First-principles data

With HSE06, we obtain for ordered Sn₂PbS₀.₅Te₂.₅ (space group P3m1) (-1.5% strain applied along the [112̄0] axis) a cell volume per atom of 31.8 Å³ per atom.
With r²SCAN, we obtain for CsKSF₆ (space group P312) a median photon energy hν for optical transitions of 8.904 eV.